First-principles data

Compound  Case  Functional  Remark  Result
bare Ru(0001)  C atom (bonded to 3 H and N; one of 4 alike) of intact adsorbed Hf(NEtMe)4, coverage 0.63 per nm²  r²SCAN ΔSCF on r²SCAN+rVV10 geometries  not checked against measurements  core-level C 1s binding-energy shift (relative to C bonded to 3 H and N in gaseous Hf(NEtMe)4, a mean over 4 such atoms, after adding the adsorbate-free surface's work function) -0.35 eV; initial-state part of the C 1s shift (relative to C bonded to 3 H and N in gaseous Hf(NEtMe)4, a mean over 4 such atoms, after adding the adsorbate-free surface's work function) 2.06 eV; final-state (screening) part of the C 1s shift (relative to C bonded to 3 H and N in gaseous Hf(NEtMe)4, a mean over 4 such atoms, after adding the adsorbate-free surface's work function) -2.41 eV
clean Ni(111)  ordered monolayer of the sulfonic acid C6H6O3S (R-SO3H → RSO3* + ½ H2, R = phenyl), 4.81 molecules per square nanometre, with 2 in the computational cell  optB88-vdW on rev-vdW-DF2 geometries  not checked against measurements  grafting energy per molecule from the vapour onto the ungrafted surface (favourable when negative) -1.58 eV